r²SCAN+SOC gives the (10-10) surface of HfAu2Al (P63/mmc) (7.6 Å film) (remark: doubtful: it includes the strain energy of another functional's geometry) a surface energy γ of 1.76 J m⁻².
PBEsol predicts that the (110) surface of FePtCu2 (P4mm) (9.5 Å film) has a surface energy γ of 2.12 J m⁻².
PET-OMat-S (machine-learned potential) predicts that the (110) surface of HgZn2S3 (P21) (7.6 Å film) has a surface energy γ of 0.25 J m⁻².
r²SCAN+rVV10 gives the (100) surface of LaCoAl (Pbcm) (5.6 Å film) a surface energy γ of 0.81 J m⁻².